Calculated properties

## amorphous InGaZnO₄ quenched at 3 K/ps, Ga atom (bonded to 4 O; 3.36 Å from the defect) at an O vacancy (charge +2; the missing O was bonded to 1 In, 1 Ga and 2 Zn; nearest metals Zn at 2.1 Å, Zn at 2.2 Å, Ga at 2.2 Å, In at 2.3 Å and Ga at 2.9 Å)
LAK on r²SCAN geometries results
remark: such values missed their lab check; a learned potential made the glass
⁷¹Ga quadrupolar coupling constant C_Q: -21.4 MHz